[PBEsol + Landauer transport] hydrogen at a Σ5 coincidence-site-lattice symmetric tilt boundary in fcc Rh, (310) plane and [001] tilt axis, interstitial solute, areal density 1.09 nm⁻² (remark: the same calculation in r2SCAN missed its lab check on pure metals' clean boundaries; may not be converged): additional specific resistance due to the solute = 0.002 fΩ m², ASR (area-specific resistance) = 0.545 fΩ m², electron reflection coefficient R (mean) = 56.2 %, G/A (Landauer) = 1.031 ×10¹⁵ S/m²
[rev-vdW-DF2] bare TiN(100), ordered monolayer of the phosphonic acid C4H11O3P (R-PO(OH)2 → RPO3* + H2, R = butyl), 3.74 molecules per nm², 1 per cell (remark: not checked against measurements): ΔE_rxn per molecule (vs uncoated surface + gas, negative if favourable) = -2.95 eV, grafting energy per unit area from the vapour onto the ungrafted surface (negative = favourable) = -11.0 eV/nm², work function Φ of the uncoated substrate = 3.20 eV
[rev-vdW-DF2] SiF2 adsorbed on W(110) (remark: this method missed its lab check on binding energies): adsorption free energy in the harmonic approximation at 200 °C and 10 Pa = -1.20 eV, adsorption free energy in the harmonic approximation at 300 °C and 10 Pa = -0.95 eV, adsorption free energy in the harmonic approximation at 400 °C and 10 Pa = -0.70 eV
[ωB97M-V/C-PCM//B3LYP-D4] the aqueous cleavage of the Si-Si bond of Si(SiH3)2(OH)-SiH3 (a cluster model of silicon) by two HF, 3 further explicit waters, etchant at 1 mol/L, its parts already together, associative path (remark: this method missed its lab check): free energy of the pre-reaction complex with respect to the isolated reactants at 25 °C = 43.2 kJ mol⁻¹, G(TS1) − ΣG(isolated reactants) at 25 °C (Si–F bond formation and 3 H transfers) = 83.4 kJ mol⁻¹, free energy of intermediate 1 (adduct) at 25 °C with respect to the separated reactants = 75.7 kJ mol⁻¹, ΔG(separated reactants → TS2) for Si–Si bond cleavage at 25 °C = 118.0 kJ mol⁻¹, ΔG(separated reactants → Int2) at 25 °C, with the bond cleaved and a new substituent on the central atom = 103.7 kJ mol⁻¹, free energy of the product complex with respect to the isolated reactants at 25 °C = -84.9 kJ mol⁻¹
[hybrid DFT (HSE06)] monoclinic (P21/c) HfO2 with Ca on 3.12% of the cation sites and Nb on 6.25% of the cation sites, stress-free, one quasi-random Hf29Nb2CaO64 cell (remark: not checked against measurements): calculated energy band gap (counting any defect levels) = 4.6 eV
[transition-state theory on optB88-vdW//r²SCAN+rVV10] non-crystalline SiO2 with 4.1 surface OH groups per square nanometer, reaction O-H* + HfCp(OMe)3 → O-Hf(C5H5)(OMe)2* + MeOH (HfCp(OMe)3 = (cyclopentadienyl)trimethoxohafnium) at a full inhibitor layer of (dimethylamino)trimethylsilane (bound by SiMe3(NMe2) + H* → SiC3H9* + C2H7N; 2.8 per nm²), at a gas pressure of 10 Pa, in a 1.45 nm² simulation cell (remark: not checked against measurements; one patch of a glass that a learned potential made; the slab has a lower form; with estimated vibrations): lg(r_net / s⁻¹) per site, competing pathways excluded, T = 150 °C = -13.2, lg(r_net / s⁻¹) per site, competing pathways excluded, T = 250 °C = -12.1, lg(r_net / s⁻¹) per site, competing pathways excluded, T = 350 °C = -11.3
[PBEsol on HSE06 geometries] indium gallium zinc oxide InGaZnO4 (P2/m), In vacancy (V_{In}), Ga and Zn ordered in rows, charge -1, spin 1, on the In site with 6 O at a mean 2.19 Å, about C2h symmetry, nucleus: In with 6 O at 2.15 to 2.21 Å, 3.82 Å from the atom with the most spin, mean of 2 alike (remark: this charge is never the stable one): C_Q(¹¹⁵In) = 142 MHz, atomic spin population (Voronoi partitioning) = 0.000 electrons
[HSE06 ΔSCF on r²SCAN+rVV10 geometries] AlN(10-10) (clean surface), Cl atom (in Cl3Si; bonded to Si, and to Al of the surface) of reacted SiCl4 (split into Cl3Si (on Al and N) and Cl (on Al)), adsorption density 1.08 nm⁻² (remark: its lab check passed, but had no case like this; other products may be lower): Cl 2p3/2 BE (vs. E_vac of the adsorbate-free surface, one-point calibration to experiment) = 205.45 eV
[ωB97X-D3(BJ)] gaseous TaF2, name: tantalum difluoride (remark: a ground state's spin is unsure): harmonic wavenumber of normal mode 1 of 4 in order of increasing frequency = 45 1/cm, harmonic wavenumber of normal mode 2 of 4 in order of increasing frequency = 47 1/cm, harmonic wavenumber of normal mode 3 of 4 in order of increasing frequency = 642 1/cm, harmonic wavenumber of normal mode 4 of 4 in order of increasing frequency = 667 1/cm
[r²SCAN + Boltzmann transport with a constant mean free path] lutetium telluride LuTe3 (Cmcm), geometry optimized at the r²SCAN level, axis convention a < c < b (remark: this method missed its lab check; without dispersion, so weakly bound layers or chains may lie too far apart; so anisotropic that a polycrystal's value can lie far from the mean; numerically unsure, as it hardly conducts in one direction): effective carrier density derived from the magnitude of the averaged Hall coefficient at 295 K = 1.93 ×10²² cm⁻³
[r²SCAN+rVV10] a rearranged form of amorphous Al2O3 with OH, after replacing 1.8 OH per nm² by Cl, 1.11 nm² cell (remark: a rebuilt layer, which a real surface needn't reach; one patch of a glass that a learned potential made): number of broken back bonds per cell = 9
[r²SCAN+rVV10] octafluorocyclobutane adsorbed on bare C54-TiSi2(001), non-dissociative adsorption, θ = 0.64 nm⁻² (remark: the thin slab distorts; the surface is metastable, as it has a lower form; at best metastable, as a reacted form is lower in r2SCAN+rVV10): shortest F(adsorbate)-Ti(surface) bond length = 2.40 angstrom, largest Δr(C–F) upon adsorption = 0.030 angstrom